Simulation summary

Crystal & Case & Method & Lowest Wiberg bond order from Ru to the ligand's phenolic O & Highest Wiberg bond order from Ru to the ligand's phenolic O & Lowest Wiberg bond order from Ru to water & Highest Wiberg bond order from Ru to water \\
\hline
aqueous [Ru(C6H4O2)(H2O)4]⁺ & octahedral, doublet, ligand bound by 2 phenolic O; ligand, in any protonation state: catecholate & ωB97M-V/SMD//B3LYP-D4 with no outer waters & 0.61 & 0.62 & 0.27 & 0.34 \\